Simulation summary

O vacancy with added 2 H near the interface of SiO2 on Si(001) (model 3), 1.8 Å into the amorphous SiO2 from interface 1 by HISS (remark: one site in one model; shallow levels aren't counted; its depth differs with its charge) → thermodynamically stable charge state across the entire band gap of Si 0.00 e
O on the N site of a two-Si-coordinated N dangling bond near the Si3N4/Si(001) interface, 0.4 Å into the amorphous Si3N4 from interface 1 by DFT-HSE06 (remark: one site in one model; shallow levels aren't counted) → thermodynamically stable charge state across the entire band gap of Si 0.00 e
Si dangling bond (backed by three Si) with added F near the interface of HfO2/SiO2 on Si(001) (model 2), 0.8 Å into the Si from interface 1, the upper (001) face of Si against SiO2 by DFT-r2SCAN (remark: one site in one model; shallow levels aren't counted; a lower structure may be missing) → thermodynamically stable charge state across the entire band gap of Si 0.00 e
interstitial O near the interface of Si2N2O on Si(001), 3.8 Å into the Si from interface 2, bonded to 2 Si at charge 0 by DFT-HSE06 (remark: one site in one model; shallow levels aren't counted) → thermodynamically stable charge state across the entire band gap of Si 0.00 e
interstitial O near the interface of HfO2 on Si(001), 0.9 Å into the Si from interface 2, the lower (001) face of Si against HfO2, bonded to 2 Si at charge 0, bonded to 2 Si at charge -2 by HISS (remark: one site in one model; shallow levels aren't counted) → thermodynamically stable charge state across the entire band gap of Si 0.00 e
interstitial O near the interfaces of Hf0.5Zr0.5O2 over SiO2 on Si(001), 1.5 Å into the amorphous SiO2 from interface 2, the first interface of SiO2 with Hf0.5Zr0.5O2, bonded to 1 O + 1 Si at charge 0, bonded to 2 Si at charge -2 by TASK (remark: one site in one model; shallow levels aren't counted) → thermodynamically stable charge state across the entire band gap of Si -2 e
an N dangling bond (backed by two Si) with Se in place of the N near the interface of Si4O5N2 on Si(001), 3.7 Å into the amorphous Si4O5N2 from interface 2 by HISS (remark: one site in one model; shallow levels aren't counted) → thermodynamically stable charge state across the entire band gap of Si 0.00 e